formula, space group, system, observed, theory, remark, result
SnGe3SeTe3, Pm, "indium dopant on a tin site (In_Sn), sublattice concentration 1/4", -, r²SCAN+rVV10, -, lattice constant a 4.687 Å; lattice constant b 4.091 Å; lattice constant c 11.64 Å; mean distance from the doped site to its 3 nearest neighbours 2.983 Å; change in volume per atom -0.712 %
BaCaIr2O8, C2, -, -, DFT (r2SCAN), doubtful: the cell's symmetry or starting geometry may have kept it from a lower structure, lattice constant a 7.276 Å; lattice constant b 9.126 Å; β of the conventional cell 115.0 °
ThSi2-type YSi2, -, -, "a = 4.04, c = 13.42 Å (alpha-ThSi2 type)", DFT (r2SCAN), -, lattice constant a 3.977 Å; lattice constant c 14.55 Å
RuFeIr6, P4/mmm, "nickel dopant on an iron site (Ni_Fe), sublattice concentration 1/4", -, DFT (r2SCAN), doubtful, lattice constant a 3.814 Å; lattice constant c 7.638 Å; mean distance from the doped site to its 12 nearest neighbours 2.700 Å; change in volume per atom -0.341 %